Simulation summary

A C atom (in C7H18NSi, which has no bond to the surface; bonded to 2 H, N and C; one of 2 alike) of reacted trimethyl(pyrrolidino)silane (turned into C7H18NSi (with H from the slab, with no bond to the surface)) on TiN(111) covered by 2/3 ML O + 1/3 ML OH, both on the N sites that continue the bulk lattice (adsorption density 1.08 nm⁻²) was studied in r2SCAN ΔSCF on r2SCAN+rVV10 geometries (remark: not checked against measurements; an idealized termination; other products may be lower), where its initial-state part of the C 1s shift (relative to C bonded to 2 H, N and C in gaseous SiMe3(NC4H8), after adding the adsorbate-free surface's work function) equals 1.54 eV.